| Formula | Case | Functional | Remark | Result |
|---|---|---|---|---|
| pristine (010) facet of β-phase Ga₂O₃ | surface Ga atom (bonded to 3 O, and to C of the adsorbate; 0.1 Å above the adsorbate-free surface's top heavy atom; one of 2 alike) beside reacted AlMe3 (split into C2H6Al (on Ga and O) and CH3 (on Ga)), surface concentration Γ = 0.73 nm⁻² | r2SCAN ΔSCF on r2SCAN+rVV10 geometries | its lab check passed, but had no case like this; the surface is metastable, as it has a lower form; other products may be lower | core-level Ga 2p3/2 binding-energy shift (relative to the substrate's own line) -0.25 eV; initial-state part of the Ga 2p3/2 shift (relative to the substrate's own line) -0.12 eV; final-state (screening) part of the Ga 2p3/2 shift (relative to the substrate's own line) -0.13 eV |
| GaN(0001) slab with a mixed top termination of 75% Ga–OH and 25% Ga–H₂O | surface Ga atom (bonded to 3 N, and to 2 F of the adsorbate; 1.8 Å below the adsorbate-free surface's top heavy atom) beside reacted MoF6 (turned into F6MoO (with O from the slab, on Ga)), surface concentration Γ = 0.95 nm⁻² | r2SCAN ΔSCF on r2SCAN+rVV10 geometries | its lab check passed, but had no case like this; the slab has an unscreened polarization field; the surface is metastable, as it has a lower form; the slab's own field lowers the top's lines by roughly 0.2 eV against the substrate's; other products may be lower | core-level Ga 2p3/2 binding-energy shift (relative to the substrate's own line) 0.47 eV; initial-state part of the Ga 2p3/2 shift (relative to the substrate's own line) 0.04 eV |